Calculated properties

With LDA, we obtain for NbWSe2Te2 (P3m1, No. 156) a near-Fermi-level density of states (DOS, window half-width ≈ 0.2 eV) of 0.554 states/eV per atom.

Calculations on Ni2GeSi (Pmc21, No. 26) with PBEsol yield a longest Ge bond length in the first coordination shell of 2.415 Å.

With PET-OMat-S (machine-learned potential), we obtain for PtNiSn (P63/mmc, No. 194) (under 10 GPa pressure) a cell volume per atom of 14.8 Å³/atom.

With MACE-MPA-0 (machine-learned potential), we obtain for LiVO2 (I41/amd, No. 141) ([110] axis strained uniaxially by +2.4%) an E_strain of 0.740 meV/atom and a uniaxial tensile stress (negative in compression) of 0.994 GPa.

Calculations on MgCdZnSe3 (P3m1, No. 156) with PBEsol yield a theoretical band gap of 0.97 eV.

With HSE06@PBE, we obtain for an atomically thin sheet of ZrNBr an electron affinity (EA) of 3.84 eV.

With PET-OMat-S (machine-learned potential), we obtain for cubic Heusler Ni2MnGa a cell volume per atom of 12.1 Å³/atom.

With r2SCAN, we obtain for Mg2Pb (Fm-3m, No. 225) a ΔEf of -0.18 eV/atom. As measured, it has a formation enthalpy of -52.72 kJ/mol (antifluorite, 300 K).